With the spin-polarised Bethe-Salpeter equation (on G0W0's levels from HSE06), we obtain for Mo₂NbCrO₁₀ in P2₁/m an energy of the lowest d-d exciton by the Bethe-Salpeter equation of 1.99 eV.